DFT results

| compound | symmetry | system | theory | remark | S at carrier concentration 1e+18 cm⁻³ and T = 300 K [μV/K] | S at carrier concentration 1e+19 cm⁻³ and T = 300 K [μV/K] | S at carrier concentration 1e+20 cm⁻³ and T = 300 K [μV/K] | S at carrier concentration 1e+21 cm⁻³ and T = 300 K [μV/K] |
|---|---|---|---|---|---|---|---|---|
| ordered CdSn0.5Si0.5As2 | I-4, no. 82 | hole transport | r2SCAN with spin–orbit coupling | The undoped crystal's own electrons and holes change the coefficient by 10 μV/K or more up to 10¹⁸ per cm³ at 600 K and up to 10¹⁹ at 900 K, and the second set's often at heavier doping and lower temperature too. Those values hang on the gap, and on giving electrons and holes the same relaxation time. r2SCAN usually makes a gap too narrow. HSE06 gives these bands a gap of 0.89 eV | 451 | 268 | 129 | 47 |
| ScInS3 | P2_1/m, no. 11 | hole transport | HSE06 with spin–orbit coupling | - | 498 | 302 | 128 | 44 |